Computed values

At the DD-PBE0 on HSE06 geometries level, a vacancy of O next to a vacancy of Ti in rutile TiO2 (P42/mnm) (charge -1, spin 1/2, about C1 symmetry, nucleus: Ti with 6 O at 1.88 to 2.01 Å, 2.01 Å from the atom with the most spin) (remark: this charge is never the stable one) shows an isotropic part of the ⁴⁷Ti hyperfine tensor of 3.22 MHz, an A_dip(⁴⁷Ti) (A∥ = A_iso + 2A_dip) of -0.19 MHz, a ⁴⁷Ti QCC of 17.4 MHz and a local spin population from Voronoi analysis of -0.030 electrons.
According to harmonic transition-state theory on rev-vdW-DF2, the dissociation step *CH2C(CH2)N → *CH2CN + *CH2 on the (111) facet of Cu (remark: this method missed its lab check on barriers) has a log10 of the forward rate constant in s⁻¹ at 200 °C of 1.3, a log10 of the forward rate constant in s⁻¹ at 300 °C of 3.5, a log10 of the forward rate constant in s⁻¹ at 400 °C of 5.1 and a base-10 logarithm of the per-site reverse rate constant in s⁻¹ at 300 °C and unit coverages of 7.9.
According to r2SCAN+rVV10, the reaction Si-O + HF → Si-F + H-O of one molecule with one Si-O bond in phosphosilicate glass (PSG) with P:Si = 1:8 (Si32P4O74 model) (a single typical 1.62 Å bond between the attacked Si (bound to 4 O) and the leaving O (bound to 2 Si, bond angle 148°)) (remark: barely checked against measurements; the glass is a bond-switching model; probably about 0.2 eV too low, to judge by coupled cluster on molecules) has a reaction barrier measured from the free molecule and the empty glass of 1.05 eV and an activation barrier ΔE‡ referenced to the molecule's most stable precursor state at the bond of 1.41 eV.
According to binary-encounter-Bethe (BEB) theory on Hartree-Fock orbitals with an ωB97M-V threshold, gaseous SiF2Br (name: bromodifluorosilyl radical) (remark: not checked against measurements) has a maximum of the total ionization cross section σ_ion(E) for electron collisions of 7.79 Å² and an energy of the electron-impact ionisation cross-section maximum of 82 eV.
At the TASK on r2SCAN geometries level, C2/m β-Ga2O3 with 2.78% I-for-O substitution (1.6×10²¹ dopants per cm³) (periodic array of neutral dopants, site beside 3 Ga (1 of them tetrahedral), at the undoped r2SCAN lattice, no spin-orbit coupling) (remark: not checked against measurements; forms that distort the whole host were lower; the valence band edge is ill-defined) shows a computed mean energy of the second-lowest impurity band in the gap (above the valence band edge) of 0.81 eV, a computed bottom of the second-lowest impurity band in the gap (above the valence band edge) of 0.70 eV, a computed top of the second-lowest impurity band in the gap (above the valence band edge) of 0.92 eV, a filling of the second-lowest impurity band in the gap of 100 %, a share on I of the second-lowest impurity band in the gap of 42 % and a share on I's neighbors of the second-lowest impurity band in the gap of 1 %.
According to PBE0-D3(BJ)/SMD//B3LYP-D4, the cleavage of the Si–N bond of SiF2-NH in cyclic SiF2NH(SiH2NH)2, a cluster model for silicon nitride, by aqueous HF2⁻ (explicit solvation by 3 further H2O, 1 mol dm⁻³ etchant, by an associative mechanism) (remark: this method missed its lab check) has a ΔG(separated reactants → reactant complex) at 25 °C of 27.1 kJ/mol, a ΔG‡(TS1) vs. separated reactants (Si–F formation + H transfer, 25 °C) of 53.3 kJ/mol, a free energy of intermediate 1 (adduct) at 25 °C with respect to the separated reactants of 22.0 kJ/mol, a Gibbs free energy of TS2 (Si–O bond formation with H transfer) relative to the separated reactants at 25 °C of 69.2 kJ/mol, a Gibbs energy ΔG of the 2nd intermediate (addition complex) relative to the infinitely separated reactants at 25 °C of 6.6 kJ/mol and a free energy of the third transition state (Si-N bond breaking with hydrogen transfer) with respect to the isolated reactants at 25 °C of 18.7 kJ/mol.
According to scalar-relativistic r2SCAN, an isolated neutral La–Bi atom pair (most stable electronic state found) has a highest occupied molecular orbital energy at a separation of 1.5 Å of -2.31 eV, a highest occupied molecular orbital energy at a separation of 1.6 Å of -3.14 eV, a highest occupied molecular orbital energy at a separation of 1.8 Å of -3.02 eV, a highest occupied molecular orbital energy at a separation of 2 Å of -3.36 eV, a highest occupied molecular orbital energy at a separation of 2.2 Å of -3.42 eV and a highest occupied molecular orbital energy at a separation of 2.4 Å of -3.43 eV.
At the TASK level, HfBe2 (P6/mmm) (remark: not checked against measurements; the lattice has imaginary phonons at 295 K in one or more functionals) shows a ballistic conductance per unit area across the (0001) plane of 0.920 ×10¹⁵ S/m², a ballistic conductance per unit area across the (10-10) plane of 0.753 ×10¹⁵ S/m², a ballistic conductance per unit area across the (11-20) plane of 0.765 ×10¹⁵ S/m², a ballistic conductance per unit area across the (10-11) plane of 0.890 ×10¹⁵ S/m² and a ballistic conductance per area, mean over all planes of 0.838 ×10¹⁵ S/m².